According to DFT (PBEsol), Ti<sub>2</sub>Al<sub>5</sub>Ge(010) surface [#65] has a work function of 4.12 eV.
At the r2SCAN meta-GGA level, IrSn<sub>2</sub>(111) surface [#64] shows a work function of 4.40 eV.
At the r2SCAN meta-GGA level, the (0001) surface of Co5Ge [P-3m1] shows a work function of 4.71 eV.
At the r2SCAN meta-GGA level, LaCoGe(110) surface [#198] (spin polarisation off) shows a work function of 2.73 eV.
According to r2SCAN meta-GGA, SrRhGe<sub>3</sub>(100) surface [#107] has a work function of 3.79 eV.
According to r2SCAN meta-GGA, ZrW<sub>2</sub>(100) surface [#227] has a work function of 3.94 eV.
According to r2SCAN meta-GGA, Y<sub>5</sub>Si<sub>3</sub>C(10-12) surface [#193] has a work function of 3.29 eV.
According to r2SCAN meta-GGA, NaPt<sub>8</sub>(0001) surface [#164] has a work function of 3.87 eV.
At the r2SCAN meta-GGA level, Ta<sub>3</sub>Ag(001) surface [#12] shows a work function of 3.89 eV.
According to r2SCAN+rVV10, BaSn<sub>2</sub>Bi(01-12) surface [#166] has a work function of 3.04 eV.
At the DFT (PBEsol) level, MgPdPtPb(010) surface [#63] shows a work function of 4.17 eV.
According to r2SCAN meta-GGA, MgTaAs<sub>2</sub>(21-30) surface [#194] has a work function of 4.50 eV.
According to r2SCAN meta-GGA, C40 TaSi<sub>2</sub>(10-12) surface [#181] has a work function of 4.87 eV. As measured, TaSi2 (P6222) has a work function of 4.71 eV (298 K).
According to r2SCAN meta-GGA, the (101) surface of ScMg2Si2 [P4/mbm] has a work function of 3.95 eV.
According to r2SCAN meta-GGA, the (111) surface of FeRh2Zn [Fm-3m] has a work function of 4.49 eV.
According to DFT (PBEsol), Zr<sub>3</sub>Sb(001) surface [#86] has a work function of 3.94 eV.
According to r2SCAN meta-GGA, Zr<sub>3</sub>As(010) surface [#63] has a work function of 3.65 eV.
According to r2SCAN meta-GGA, YZrB<sub>4</sub>(10-13) surface [#191] has a work function of 3.06 eV.
According to r2SCAN meta-GGA, Ti<sub>2</sub>NbN<sub>3</sub>(001) surface [#129] has a work function of 2.83 eV.
According to r2SCAN meta-GGA, the (111) surface of CoGe2 [Fm-3m] (no spin) has a work function of 4.89 eV.
According to r2SCAN meta-GGA, the (01-13) surface of NaHf2NS2 [P-3m1] has a work function of 2.50 eV.
At the r2SCAN meta-GGA level, τ1-Fe<sub>3</sub>Al<sub>3</sub>Si<sub>2</sub>(011) surface shows a work function of 4.57 eV.
At the DFT-LDA level, Hf<sub>6</sub>Ta<sub>3</sub>Sn<sub>4</sub>C<sub>6</sub>(0001) surface [#164] shows a work function of 5.14 eV.
According to r2SCAN meta-GGA, ZrGa<sub>2</sub>Al(0001) surface [#164] has a work function of 4.37 eV.
At the r2SCAN meta-GGA level, CsRuIr<sub>2</sub>As<sub>3</sub>(100) surface [#11] shows a work function of 2.96 eV.
At the r2SCAN meta-GGA level, the (0001) surface of Ca5Si3 [P63/mcm] shows a work function of 2.74 eV.
At the r2SCAN+rVV10 level, Li<sub>2</sub>RhBi(110) surface [#216] shows a work function of 3.92 eV.
According to r2SCAN meta-GGA, LaCuAl<sub>3</sub>(110) surface [#107] has a work function of 3.84 eV.
At the r2SCAN meta-GGA level, PtAg<sub>3</sub>(111) surface [#221] shows a work function of 4.68 eV.
At the r2SCAN meta-GGA level, the (011) surface of RhSi [Pnma] shows a work function of 4.74 eV.
According to DFT (PBEsol), the (131) surface of ZrGeSi [Cmcm] has a work function of 4.32 eV.
According to r2SCAN meta-GGA, MnFe<sub>6</sub>Co<sub>4</sub>Al(101) surface [#129] has a work function of 4.39 eV.